Crystal  System  Functional  Remark  Result
rutile-type TiO2–HfO2 superlattice with (110) interfaces  1 and 3 cation planes in turn, stress-free, space group Pm, the ideal rutile cell's axes a ≤ b, single domain at 0 K and fixed strain  DFT (LDA)  the same calculation in r2SCAN+rVV10 missed its lab check; the cell is polar, so this may be a frozen ferroelectric's response; undoped rutile TiO2 comes out much too soft  static relative permittivity ε_r (lowest principal value) 28.8; middle eigenvalue of the static dielectric tensor 31.3; static relative permittivity ε_r (maximum principal value) 45.1
reaction Co(CO)2(NO)(NH3)(g) + e⁻ → Co(CO)(NO)(NH3)(g) + CO⁺(g) + 2e⁻  -  ωB97M-V//ωB97X-D3(BJ)  not checked against measurements; spin-contaminated  reaction threshold energy from thermochemistry at 0 K 15.22 eV
zinc blende SiC  Fe incorporated on the C sublattice  DFT (r2SCAN)  -  nearest-neighbor Fe-Si distance (charge state 0) 2.05 Å; Fe dopant offset from the lattice site at q = 0 1.20 Å
amorphous Si3N4 with 4.3 NH2 and 4.3 NH per nm²  reaction [CH3O3S]* + HfCl4 → Cl* + [CH3O3S]HfCl3 at a full inhibitor layer of methanesulfonic acid (bound by MeSO3H + NH2* → CH3SO3* + NH3; 3.4 per nm²), 1.16 nm² cell  rev-vdW-DF2//r2SCAN+rVV10  not checked against measurements; from a constrained structure, not a true saddle; its edge-sharing tetrahedra may be unusually reactive; one patch of a glass that a learned potential made; the slab has a lower form  TS energy relative to separated reactants 0.79 eV; transition-state energy relative to the adsorbed state 1.89 eV